Simulation summary

## SiO2 (amorphous, free surface OH: 1.4 nm⁻²), etch step (*O)3SiF + HF(g) → (*O)2SiF2 + *OH (HF breaking the Si-O back bond, with a neighbouring group of the surface as the proton's relay), at the Si that starts bonded to F at 1.58, O at 1.63, O at 1.63 and O at 1.65 Å, whose 1.63 Å bond breaks, 1.45 nm² cell
r2SCAN+rVV10 results
remark: one patch of a glass that a learned potential made; one site of one small amorphous model; other bonds change too; the surface is metastable, as it has a lower form
zero-point correction to the activation barrier (from the adsorbed state): -0.07 eV
zero-point correction to the transition-state energy (relative to the separated reactants): 0.03 eV
zero-point correction to the reaction energy (from the separated reactants to the product): 0.08 eV

## reaction Rh(acac)(cod)* → Rh(cyclo[CH2CH2CHCHCH2CHCHCH])(acac)* + H* on Rh(211) precovered with 7.3 CO per nm², 1.78 nm² cell, acac: acetylacetonate, cod: 1,5-cyclooctadiene
rev-vdW-DF2 results
remark: this method missed its lab check on clean surfaces' barriers
activation barrier from the adsorbed reactant: 1.44 eV

## AsGa, gallium-on-arsenic antisite paired with a zinc substitutional on gallium, charge 0, spin 1/2, about Cs symmetry
DD-PBE0 on HSE06 geometries results
remark: probably depends on the cell's size
net spin on all the As atoms: 0.47 electrons
net spin on all the Ga atoms: 0.52 electrons
net spin on all the Zn atoms: 0.00 electrons

## the reaction SiH3Cl* → SiH2Cl* + H* on Ni-terminated δ-Ni2Si(100) (axes b < a < c) precovered with 5.7 CO per nm², 1.05 nm² cell
harmonic transition-state theory on RPBE//rev-vdW-DF2 results
remark: the layer rearranges into a higher form than its reference, and a lower one may exist; it may split as it lands
log10 of the forward rate constant in s⁻¹ (200 °C): 12.2
log10 of the forward rate constant in s⁻¹ (300 °C): 12.5
log10 of the forward rate constant in s⁻¹ (400 °C): 12.6

## Si substituting for Mo at the (112)[1-10] symmetric tilt grain boundary in C11b MoSi2, 1.22 solute atoms per nm²
PBEsol results
remark: not checked against measurements
segregation energy from the same sort of site in bulk MoSi2 (negative if bound) (most stable site): -2.18 eV

## pristine (11-20) facet of AlN, reaction Si2H6(g) → SiH3* + SiH3* (dissociative adsorption; SiH3 goes to the N atom and SiH3 to the Al atom) at two bonded surface atoms (bare Al and bare N), 1.07 nm² cell
r2SCAN+rVV10 results
zero-point correction to the activation barrier (from the adsorbed state): -0.05 eV
zero-point correction to the transition-state energy (relative to the separated reactants): 0.00 eV
zero-point correction to the adsorption energy before reaction: 0.05 eV
zero-point correction to the reaction energy (from the separated reactants to the product): 0.07 eV

## amorphous phase of MgAl2O4, one Ne atom
PBE0-D3(BJ) on r2SCAN+rVV10 geometries results
remark: not checked against measurements; a learned potential made the glass
solution energy at the lowest site (from the free gas, negative if bound, median over 5 cells): 0.43 eV

## bare ZnO(10-10) in the wurtzite structure, ordered monolayer of the carboxylic acid C7H5F9O2 (R-COOH → RCOO* + H*, R = 1H,1H,2H,2H-perfluorohexyl, H* on a surface anion), 2.98 molecules per nm², 1 per cell
optB88-vdW on rev-vdW-DF2 geometries results
remark: this kind of calculation missed its lab check; such changes were mostly too negative
change in work function on coating (the step in the vacuum level, with no band bending): 0.45 eV